Calculated properties

TaNbO5 (space group Cm) | MACE-MPA-0 (machine-learned potential) | θD from the mean sound velocity: 302.4 K
Ni3Fe5 (space group Cmmm) | PET-OMat-S (machine-learned potential) | θD from the mean sound velocity: 364.1 K
Ta4 W3 (space group #8) | GGA-PBEsol | θD from the mean sound velocity: 286.1 K
NbSi2C3 (space group Imm2) | GGA-PBEsol | θD from the mean sound velocity: 645.9 K
As1 Ba2 Bi1 H2 Mg2 (space group #11) | PET-OMAD-S (machine-learned potential) | θD from the mean sound velocity: 213.8 K
Al4 Ba1 Ca1 O8 (space group #6) | SevenNet-0+D3(BJ) (machine-learned potential) | θD from the mean sound velocity: 533.3 K
Mg2Ge2P3Sb (space group C2) | r2SCAN meta-GGA | θD from the mean sound velocity: 339.0 K
Al3 Ni3 Ru2 Si2 (space group #38) | r2SCAN meta-GGA | θD from the mean sound velocity: 550.6 K
Al2 S2 Te1 (space group #109) | GGA-PBEsol | θD from the mean sound velocity: 279.1 K
Bi1 In6 Sb2 Se3 (space group #12) | PET-MAD-S 1.6 (machine-learned potential) | θD from the mean sound velocity: 224.8 K
As1 In5 Sb4 (space group #44) | GGA-PBEsol | θD from the mean sound velocity: 200.7 K
Hf2 Si4 Ta3 (space group #14) | GGA-PBEsol | θD from the mean sound velocity: 420.9 K
Al2 Mg1 Se2 Te2 (space group #5) | PET-OMat-S+D3(BJ) (machine-learned potential) | θD from the mean sound velocity: 223.1 K
BaAg2 (space group P6/mmm) | GGA-PBEsol | θD from the mean sound velocity: 169.3 K
Ag2 Cd1 Se1 Si1 Te3 (space group #1) | PET-OMAD-S (machine-learned potential) | θD from the mean sound velocity: 169.6 K
Cd1 Cs1 F6 Li1 Rb1 (space group #216) | GGA-PBEsol | θD from the mean sound velocity: 249.5 K